At the GGA-PBEsol level, rocksalt ZrC (space group Fm-3m, cubic) (+2.25% biaxial strain parallel to (001), zero out-of-plane strain) shows a resistivity from phonons at 300 K (in the basal plane) of 20.80 μΩ cm, a resistivity from phonons at 300 K (along c) of 19.11 μΩ cm, an electron-phonon coupling constant λ of 0.200 and an electrons' mean free path at 300 K of 17.65 nm. When unstrained ZrC (Fm-3m) is measured, the resistivity is 68 μΩ cm and the resistivity is 63.4 μΩ cm (293 K).
At the PET-OMAD-S (machine-learned potential) level, ScCu2 (space group I4/mmm) shows a volume of 14.5 Å³/atom.